Computed values

1. Cu5Pd2Rh(100) surface (I4/mmm, no. 139), 9.5 Å film: DFT-r2SCAN mean nearest-neighbour distance 2.519 Å, distance between the top and bottom atomic planes of the slab 7.819 Å, min. internuclear distance 2.452 Å
2. Ca2Pt4GaSn3 (P-4m2): DFT-PBEsol near-Fermi-level density of states (DOS, window half-width ≈ 0.4 eV) 0.487 states/eV per atom
3. AuLaPt2 (Cmcm, no. 63): DFT-r2SCAN near-Fermi-level density of states (DOS, window half-width ≈ 0.4 eV) 0.504 states/eV per atom
4. Hf2O8SiTi (Cmm2, no. 35), neutral O vacancy defect (site 3 of 4), 24-atom cell: WC (remark: doubtful: the moment doesn't fit the electron count, so bands are partly filled on this k-mesh) net spin magnetic moment per cell 1.12 μ_B, maximum atom-resolved spin moment 0.699 μ_B
5. NbS (P3m1), Na substituting for Nb, 1 in 18: DFT-PBEsol near-Fermi-level density of states (DOS, window half-width ≈ 0.4 eV) 0.546 states/eV per atom
6. Cl6KNa2Sb (R3, no. 146), Cd on the Na site (site 1 of 2), 1 in 8: DFT-HSE06 energy of substitution 3.6 eV
7. Co2B (I4/mcm), Sc substituting for Co, 1 in 16: DFT-r2SCAN near-Fermi-level density of states (DOS, window half-width ≈ 0.4 eV) 0.643 states/eV per atom, electron spin polarization in an energy window around EF -55.95 %, net spin magnetic moment per cell 17.66 μ_B, maximum atom-resolved spin moment 1.622 μ_B
8. AuCuSi2Y2 (P-6m2, no. 187): SOGGA near-Fermi-level density of states (DOS, window half-width ≈ 0.2 eV) 0.484 states/eV per atom
9. BiMgPt6 (P4/mmm, no. 123), Ag on the Pt site (next to 4 Mg and 8 Pt), 1 in 24: DFT-r2SCAN energy of substitution 0.6 eV
10. SbSe2, 2D form: DFT-PBEsol work function φ 5.3 eV
11. Ni4Rh5(001) surface (I4/mmm, no. 139), 3.6 Å film: DFT-r2SCAN magnetic moment per atom 1.0 Bohr magnetons per atom
12. MgLa2Y (I-4m2): r2SCAN+rVV10 near-Fermi-level density of states (DOS, window half-width ≈ 0.2 eV) 1.407 states/eV per atom, mean carrier speed at the Fermi energy 2.516 10⁵ m/s
13. InAl2PSb2 (Imm2): DFT-HSE06 lattice parameter a 4.302 Å, lattice constant b 12.78 Å, c-axis length 6.069 Å, density 4.410 g cm⁻³, mean nearest-neighbour distance 2.503 Å, average distance from In to its 4 nearest neighbors 2.708 Å
14. Cl3LiZn (Cmc21, no. 36): HISS theoretical max. energy gap near EF 6.620 eV, theoretical HOMO-LUMO energy gap ΔEHL 6.620 eV
15. Rh3W(100) surface (Pmmn, no. 59), 4.3 Å film: HLE17 near-Fermi-level density of states (DOS, window half-width ≈ 0.2 eV) 1.377 states/eV per atom
16. Ag2Ba3Sn2 (C2/m, no. 12): DFT-PBEsol near-Fermi-level density of states (DOS, window half-width ≈ 0.2 eV) 0.609 states/eV per atom
17. AlCuNiPt (Pmmm, no. 47), neutral Cu vacancy defect, 32-atom cell: SOGGA11 near-Fermi-level density of states (DOS, window half-width ≈ 0.4 eV) 0.415 states/eV per atom
18. Cd3ZnSTe3 (R3m), (11-20) surface, 11.0 Å film: DFT-PBEsol ionization energy 5.3 eV
19. C2CsO2 (C2/m, no. 12), B on the C site, 1 in 16: MACE-MPA-0 (machine-learned potential) energy of substitution -0.9 eV
20. SrPtAgGa2 (P4/nmm), (100) surface, 6.6 Å film: DFT-r2SCAN (remark: doubtful) near-Fermi-level density of states (DOS, window half-width ≈ 0.2 eV) 0.446 states/eV per atom
21. Ir2NiO6 (P42/mnm): DFT-PBEsol bulk modulus K 250 GPa
22. RbKAgP (Amm2), Na substituting for Rb, 1 in 8: DFT-r2SCAN energy of substitution 0.2 eV
23. Bi2FeSc3Ti3 (P-62m, no. 189): WC (remark: doubtful) formation enthalpy -0.4 eV atom⁻¹
24. AlBa2O6Ru (Fm-3m, no. 225): DFT (LDA) (remark: not the ground state; doubtful) formation enthalpy -2.6 eV atom⁻¹